r²SCAN run on ScZrCS (P-3m1) finished: interband ε2 at 0.5 eV = 65, interband ε2 at 0.75 eV = 14, interband ε2 at 1 eV = 4.1, interband ε2 at 1.25 eV = 4.2, interband ε2 at 1.5 eV = 8.2, interband ε2 at 2 eV = 9.6
r²SCAN run on Ca3Ge2Si2 (C2/m) finished: interband ε2 at 0.5 eV = 24, interband ε2 at 0.75 eV = 27, interband ε2 at 1 eV = 17, interband ε2 at 1.25 eV = 12, interband ε2 at 1.5 eV = 13, interband ε2 at 2 eV = 12
r²SCAN run on MnFeRh4Ga2 (P4/mmm) finished: interband ε2 at 3 eV = 18, interband ε2 at 5 eV = 6.8
r²SCAN run on SrHgCd (P-6m2) finished: interband ε2 at 3 eV = 4.3, interband ε2 at 5 eV = 3.7
r²SCAN run on SrMgRu2Ge2 (P4mm) finished: interband ε2 at 3 eV = 8.8, interband ε2 at 5 eV = 9.3
r²SCAN run on LaRh2SnAs (P4/nmm) finished: interband ε2 at 0.5 eV = 42, interband ε2 at 0.75 eV = 34, interband ε2 at 1 eV = 31, interband ε2 at 1.25 eV = 25, interband ε2 at 1.5 eV = 18, interband ε2 at 2 eV = 13
r²SCAN run on VWRh6 (P4/mmm) finished: interband ε2 at 3 eV = 26, interband ε2 at 5 eV = 6.4
r²SCAN run on Sc3ZnC (Pm-3m) finished: interband ε2 at 3 eV = 11, interband ε2 at 5 eV = 13
r²SCAN run on ScMoGe (Pnma) finished: interband ε2 at 3 eV = 18, interband ε2 at 5 eV = 8.2
r2SCAN+rVV10 run on Sr2LaZn2As4 (C2/m) finished: interband ε2 at 0.5 eV = 0.01, interband ε2 at 0.75 eV = 0.11, interband ε2 at 1 eV = 0.49, interband ε2 at 1.25 eV = 1.2, interband ε2 at 1.5 eV = 2.7, interband ε2 at 2 eV = 3.9
r²SCAN run on Mg3Cu7Zn2 (R-3m) finished: interband ε2 at 0.5 eV = 106, interband ε2 at 0.75 eV = 45, interband ε2 at 1 eV = 22, interband ε2 at 1.25 eV = 19, interband ε2 at 1.5 eV = 9.6, interband ε2 at 2 eV = 7.9
r²SCAN run on Y2PdCu (P4/mmm) finished: interband ε2 at 3 eV = 5.8, interband ε2 at 5 eV = 11
r2SCAN+rVV10 run on Ba2Pd2SbAs (P-6m2) finished: interband ε2 at 3 eV = 5.2, interband ε2 at 5 eV = 6.0
r²SCAN run on Th5Pb3 (P63/mcm) finished: interband ε2 at 0.5 eV = 46, interband ε2 at 0.75 eV = 38, interband ε2 at 1 eV = 39, interband ε2 at 1.25 eV = 33, interband ε2 at 1.5 eV = 28, interband ε2 at 2 eV = 23
r²SCAN run on ScFe3Ge2 (P63/mmc) finished: interband ε2 at 0.5 eV = 56, interband ε2 at 0.75 eV = 39, interband ε2 at 1 eV = 28, interband ε2 at 1.25 eV = 28, interband ε2 at 1.5 eV = 24, interband ε2 at 2 eV = 20
r²SCAN run on Y4SnCBi (Cmcm) finished: interband ε2 at 0.5 eV = 28, interband ε2 at 0.75 eV = 23, interband ε2 at 1 eV = 15, interband ε2 at 1.25 eV = 11, interband ε2 at 1.5 eV = 9.6, interband ε2 at 2 eV = 12
r²SCAN run on Ca2Pt3InAl4 (P-4m2) finished: interband ε2 at 0.5 eV = 63, interband ε2 at 0.75 eV = 40, interband ε2 at 1 eV = 35, interband ε2 at 1.25 eV = 26, interband ε2 at 1.5 eV = 20, interband ε2 at 2 eV = 14
r2SCAN+rVV10 run on InTaSe4 (C2/m) finished: interband ε2 at 0.5 eV = 12, interband ε2 at 0.75 eV = 4.4, interband ε2 at 1 eV = 2.1, interband ε2 at 1.25 eV = 13, interband ε2 at 1.5 eV = 16, interband ε2 at 2 eV = 15
r2SCAN+rVV10 run on rock-salt CdTe (Fm-3m) finished: interband ε2 at 0.5 eV = 0.09, interband ε2 at 0.75 eV = 0.04, interband ε2 at 1 eV = 0.02, interband ε2 at 1.25 eV = 0.01, interband ε2 at 1.5 eV = 0.04, interband ε2 at 2 eV = 3.5
r²SCAN run on LaPtGe3 (I4mm) finished: interband ε2 at 0.5 eV = 32, interband ε2 at 0.75 eV = 24, interband ε2 at 1 eV = 22, interband ε2 at 1.25 eV = 22, interband ε2 at 1.5 eV = 28, interband ε2 at 2 eV = 28
r²SCAN run on Mn4Ir2GaSi (P-4m2) finished: interband ε2 at 0.5 eV = 20, interband ε2 at 0.75 eV = 28, interband ε2 at 1 eV = 22, interband ε2 at 1.25 eV = 27, interband ε2 at 1.5 eV = 28, interband ε2 at 2 eV = 20
r²SCAN run on BaAgIn4 (Cmcm) finished: interband ε2 at 3 eV = 9.8, interband ε2 at 5 eV = 3.4
r²SCAN run on Fe2Co (Cmmm) finished: interband ε2 at 3 eV = 16, interband ε2 at 5 eV = 5.3
r²SCAN run on Mo4Ni2C (Fd-3m) finished: interband ε2 at 3 eV = 26, interband ε2 at 5 eV = 11
r²SCAN run on Au2F (C2) finished: interband ε2 at 0.5 eV = 0.59, interband ε2 at 0.75 eV = 2.1, interband ε2 at 1 eV = 6.7, interband ε2 at 1.25 eV = 5.8, interband ε2 at 1.5 eV = 4.9, interband ε2 at 2 eV = 4.5
r²SCAN run on YPt3P (I4mm) finished: interband ε2 at 0.5 eV = 22, interband ε2 at 0.75 eV = 29, interband ε2 at 1 eV = 43, interband ε2 at 1.25 eV = 30, interband ε2 at 1.5 eV = 26, interband ε2 at 2 eV = 14
r²SCAN run on Sc4C2SbS (P-6m2) finished: interband ε2 at 3 eV = 7.9, interband ε2 at 5 eV = 8.1
r²SCAN run on Y2Rh3IrP4 (P-4m2) finished: interband ε2 at 0.5 eV = 42, interband ε2 at 0.75 eV = 26, interband ε2 at 1 eV = 17, interband ε2 at 1.25 eV = 18, interband ε2 at 1.5 eV = 19, interband ε2 at 2 eV = 16
r²SCAN run on Y8RhGa2 (C2/m) finished: interband ε2 at 3 eV = 11, interband ε2 at 5 eV = 5.5
r²SCAN run on LaAu3Ga3 (Pmmn) finished: interband ε2 at 0.5 eV = 74, interband ε2 at 0.75 eV = 63, interband ε2 at 1 eV = 47, interband ε2 at 1.25 eV = 35, interband ε2 at 1.5 eV = 26, interband ε2 at 2 eV = 18
r²SCAN run on Ca2Au3Ga4 (Cmce) finished: interband ε2 at 3 eV = 7.4, interband ε2 at 5 eV = 5.5
r²SCAN run on CaRh2Ge2 (I4/mmm) finished: interband ε2 at 0.5 eV = 24, interband ε2 at 0.75 eV = 29, interband ε2 at 1 eV = 20, interband ε2 at 1.25 eV = 18, interband ε2 at 1.5 eV = 18, interband ε2 at 2 eV = 17